According to rVV10, C$_4$H$_{12}$Br$_4$FeAs (F-43m, #216) (+1.5% shear strain between [001] and [110]) has a net spin moment of 0.23 Bohr magnetons per atom. According to DFT (r2SCAN), MnPtCu$_2$ (P4/mmm, #123) (at 10 GPa) has a net spin moment of 1.16 Bohr magnetons per atom. According to DFT (r2SCAN), TaFeCo4 (F-43m) has a net spin moment of 1.45 Bohr magnetons per atom. At the hybrid DFT (HSE06) level, TaCo2 (Fd-3m) (+1.5% biaxial strain in the (001) plane, other dimensions held) shows a net spin moment of 1.45 Bohr magnetons per atom. At the WC level, Ba$_2$Fe$_2$O$_5$ (P4/mmm, #123) (remark: not the ground state) shows a net spin moment of 0.89 Bohr magnetons per atom. At the hybrid DFT (HSE06) level, Mn$_2$Ir$_3$Ge (P6$_3$/mmc, #194) (remark: not the ground state) shows a net spin moment of 1.48 Bohr magnetons per atom. According to DFT (r2SCAN), WFe$_6$Ir (P4/mmm, #123) has a net spin moment of 1.93 Bohr magnetons per atom. According to DFT (PBEsol), ZrTiFe$_7$ (Cm, #8) has a net spin moment of 1.29 Bohr magnetons per atom. At the SOGGA11 level, AgFeI$_4$ (C2, #5) shows a net spin moment of 0.00 Bohr magnetons per atom. At the DFT (PBEsol) level, Ba$_2$WCuO$_6$ (I4/mmm, #139) (+2% biaxial strain in the (001) plane) shows a net spin moment of 0.10 Bohr magnetons per atom. According to DFT (LDA), Mn4GaC2As (P-6m2) (at 1.5 GPa) has a net spin moment of 0.80 Bohr magnetons per atom. According to DFT (r2SCAN), Ti$_3$CrC$_4$ (R-3m, #166) has a net spin moment of 0.19 Bohr magnetons per atom. According to HISS, V$_3$HfSSe$_7$ (Cm, #8) has a net spin moment of 0.31 Bohr magnetons per atom. At the DFT (r2SCAN) level, BaCr$_2$O$_4$ (Imma, #74) (remark: not the ground state) shows a net spin moment of 0.00 Bohr magnetons per atom. At the GAM level, RuPt2AgCu4 (R-3m) shows a net spin moment of 0.29 Bohr magnetons per atom. According to DFT (r2SCAN), VSn$_4$ (I-42m, #121) (-1% uniaxial strain along [100]) has a net spin moment of 0.00 Bohr magnetons per atom.